Li2Ba2ZrS5 in C2/m, no. 12, +1% isotropic strain within the (001) plane by DSH => theoretical smallest direct gap 2.821 eV